Na4BaSr3As4 (P-43m) by hybrid DFT (HSE06) => formation energy per atom -1.0 eV atom⁻¹
CrC (Fm-3m), +1.6% biaxial strain in the (110) plane by optB88-vdW => density of states within about 0.2 eV of the Fermi energy 0.903 states/eV per atom, mean carrier speed at the Fermi energy 2.484 10⁵ m/s, spin polarization around the Fermi energy 55.47 %, largest atomic spin magnetic moment 1.654 μB